Calculated properties

SnBa3O5 (space group No. 140) by DFT (r2SCAN) (remark: has imaginary modes) -> most imaginary phonon frequency -124 cm-1, highest phonon frequency 714 cm-1, highest longitudinal phonon frequency at gamma 714 cm-1